Simulation summary

| Compound | System | Method | Remark | Formation energy of the saddle-point configuration of the lowest-barrier hop, with μ_Mo = E(bulk Mo) [eV] |
|---|---|---|---|---|
| Mo atom inserted into amorphous Ni60Nb40 | initial guess: largest voids, structure relaxed, mean across sites | PBEsol on r²SCAN geometries | not checked against measurements; a learned potential made the glass; some hops end in hardly any well | 2.40 |